DFT results

Calculations on C_i near the interface of nitrided SiO2 with polar-face 4H-SiC (5.5 Å into the amorphous SiO2 from interface 1, the Si face, (0001), of 4H-SiC against nitrided SiO2, bonded to 1 O + 1 Si at charge +2, bonded to 1 O + 2 Si at charge -1) with DFT-r2SCAN (remark: one site in one model; a metastable level in HSE06; includes a wider rearrangement of the stack; the same calculation in HSE06 missed its lab check) yield a trap energy ET − EV for the +2/+1 transition, with EV of 4H-SiC of 0.37 eV.